Crystal; Space group; System; Theory; Remark; Result
Co2MgNb (110) surface; P4/mmm; 8.6 Å thick layer; PBEsol; -; calculated band gap 0.00 eV
BGaLaNi3; P-31m; neutral La vacancy defect (next to 6 B, 2 La and 12 Ni), 36 atoms per supercell; r2SCAN; -; "mean outward shift of the defect site's first shell of neighbours -0.118 Å; largest shift of a host atom 1.118 Å"
BInZr3; Pm-3m; neutral Zr vacancy defect, 35 atoms per supercell, pure elements as reference; HSE06; doubtful: it includes the strain energy of another functional's geometry; formation energy 3.74 eV
Co6Fe6NiPd; Amm2; -; PBEsol; -; "density of states within about 0.4 eV of the Fermi level 0.970 states/eV per atom; spin polarisation near the Fermi level -52.94 %; largest spin moment on one atom 2.736 μB; energy of mixing from Fe3Co3Pd and Fe3Co3Ni in the I4mm structure 13.96 meV/atom"
AlAs2S8Sc; P-4; -; HSE06; -; "density 2.516 g/cm³; mean distance to the nearest neighbour 2.205 Å; mean distance from Sc to its 4 nearest neighbours 2.459 Å; mean distance from Al to its 4 nearest neighbours 2.278 Å"
MgSc2Ir; P4/mmm; (110) surface, 8.8 Å film; HSE06; doubtful: it includes the strain energy of another functional's geometry; surface energy 1.18 J/m²
ordered InP0.5As0.5; Cm; neutral As on the P site (site 1 of 2), 32 atoms per supercell, pure elements as reference; r2SCAN; -; formation energy -0.03 eV
Ti3In; Fm-3m; neutral N interstitial, 32-atom cell; PBEsol; -; "density of states within about 0.4 eV of the Fermi level 1.356 states/eV per atom; spin polarisation near the Fermi level -6.95 %; largest spin moment on one atom 1.025 μB"
VW2CN2; P-6m2; neutral N-on-C antisite, 24-atom cell; r2SCAN; -; "mean outward shift of the defect site's first shell of neighbours 0.006 Å; largest shift of a host atom 0.009 Å"
MgRhSb (110) surface; F-43m; 8.7 Å thick layer; PBEsol; -; surface energy 1.06 J/m²
Mg2Pd3Sb; P-3m1; (10-10) surface, 3.9 Å film; PET-OMat-S (machine-learned potential); -; surface energy 0.94 J/m²
BiIn4La3O12; Pm; -; r2SCAN; -; "hole mass (harmonic mean over directions) 2.834 m_e; energy of mixing from BiInO3 and LaInO3 in the Pnma structure 2.291 meV/atom"
Y2OS2; P21/c; -; HSE03; -; calculated band gap 3.36 eV
Mg3Zn4S2Se5; R3m; As substituting for S (next to 4 Zn), 1 in 6; r2SCAN; -; "net spin moment of the cell 1 μB; largest spin moment on one atom 0.316 μB"
LaPdP; P63/mmc; Ag substituting for Pd, 1 in 8; r2SCAN; doubtful; density of states within about 0.4 eV of the Fermi level 0.501 states/eV per atom
AlNi2Ti; P63/mmc; neutral Ti vacancy defect, 32 atoms per supercell; mBEEF; -; density of states within about 0.4 eV of the Fermi level 0.700 states/eV per atom
CuLa4Zn; P4/mmm; -; HSE06; -; calculated band gap 0.00 eV
CoFeNi5Pt; Immm; -; MACE-MPA-0 (machine-learned potential); -; formation energy -0.06 eV per atom
Al2Mg6Sr; P4/mmm; Y at the Sr position, on 1 of 4 sublattice sites; PBEsol; -; substitution energy 0.02 eV
SrAu2Cu; R-3m; (10-10) surface, 7.7 Å film; TASK; -; work function 2.84 eV
ordered K0.5Na1.5O; Imma; -; r2SCAN+D3(BJ); -; calculated band gap 1.35 eV
Ca4GeS5 (100) surface; I4; 13.3 Å thick layer; r2SCAN; -; "mean distance to the nearest neighbour 2.658 Å; distance between the film's outermost nuclei 12.62 Å; shortest distance between two atoms 2.327 Å"
Ag2GaS4Sr; -; slab model of the (100) surface, slab thickness of about 10 Å, indexed in the ordered cell, S atoms nearest the surface replaced with Se; HSE06; -; work function 6.28 eV
CaMgGe; Pnma; (001) surface, 16.6 Å film; r2SCAN+rVV10; -; electron affinity 2.36 eV